Formula; Symmetry; Method; Remark; Highest zone-center phonon frequency [cm⁻¹]
Ba9Sc2Si6O24; R-3; r2SCAN; without LO-TO splitting; 1007